Computed values

At the r2SCAN meta-GGA level, tetragonal Sc₄TaV₃Ir₈Sb₈ in P4̄ shows a mean atomic volume of 19.7 Å³/atom.

At the r2SCANh level, orthorhombic LiGaAl₃P₃Se₂ in Cmc2₁ (remark: without LO-TO splitting) shows a highest-frequency Γ mode without LO–TO splitting of 475 cm⁻¹.